Computed values

extra O atom at an interstitial site near the amorphous HfO2/amorphous Al2O3 interface (at a depth of 1.9 Å in amorphous Al2O3 from interface 1, first shell of 1 Al + 2 Hf for defect charge +2 and 2 Al + 1 Hf for -2) was studied in HSE06 (remark: one site in one model; the glass itself may hold the carrier; the defect moves or rebonds away from this site; not converged with the cell's size; its depth differs with its charge; this method missed its lab check), where its transition level above valence band of amorphous HfO2 (+2/0) equals 0.75 eV, its transition level below conduction band of amorphous HfO2 (+2/0) equals 4.80 eV, its transition level above valence band of amorphous Al2O3 (+2/0) equals 0.83 eV and its transition level below conduction band of amorphous Al2O3 (+2/0) equals 4.60 eV.
Within HSE06, defect complex of an oxygen vacancy and an added sulfur atom near the a-HfO2/a-SiO2 heterointerface (1.2 Å from interface 1 on the amorphous HfO2 side) (remark: one site in one model; the passivant doesn't stay bonded at the defect; the defect moves or rebonds away from this site; includes a wider rearrangement of the stack; an unsure charge correction; this method missed its lab check) is found to have a transition level above valence band of amorphous HfO2 (+6/+4) of 1.81 eV.